DFT results

Formula; Space group; System; Method; Calculated band gap [eV]
In2GaP2Sb(010) surface; Cm; 8.4 Å slab; HSE12s; 1.6
Cd4Zn6SeS3Te6; Cm; -; HSE06; 1.0